Computed values

compound  theory  remark  result
*SiF₂ → *SiF + *F on the Ni/Si-terminated NiSi(111) facet  rev-vdW-DF2  this method missed its lab check; the surface itself rearranges; no saddle, as the path falls straight to the products  energy of the proposed path's top above the adsorbed reactant 0.39 eV; energy of the proposed path's top relative to the gas-phase reactant -1.71 eV
the gas-phase reaction InMe2(OiPr) + HF → InMeF(OiPr) + CH4  ωB97M(2)//PBE0-D3(BJ)  not checked against measurements; the barrier from the reactants' complex may be much higher  activation enthalpy at 298 K (one step, from separated reactants) 24.9 kJ/mol